Q: What does DFT-PBE give for In2AlAs3 [Cm] (Imm2 order)?
A: The volume is 27.4 Å³ per atom.

Q: What does vdW-DF-cx give for CdI2-type platinum diselenide?
A: The density of states within about 0.2 eV of the Fermi level is 0.231 states/eV per atom.